Cu5Ti [F-43m, cubic], substitutional manganese impurity at the titanium site (Mn_Ti), on 1 of 4 sublattice sites by MGGAC => N(E) within ~0.4 eV of EF 0.544 states/eV per atom, spin polarisation in the vicinity of the Fermi level -0.71 %, highest spin moment of any atom 4.219 Bohr magnetons